Computed values

r2SCAN meta-GGA predicts that Cs2NaInBr4 (P2/m, #10) has a conduction-band effective mass of 0.63 m_e.
r2SCAN meta-GGA predicts that NaLa2TaO6 (R3, #146) has a mean atomic volume of 14 A^3/atom.